Calculated properties

dielectric-dependent PBE0 predicts that Zr0.7P0.3O1.84N0.2 on top of 4H-SiC (remark: a learned potential made the glass) has a calculated E_g of the dielectric of 5.969 eV.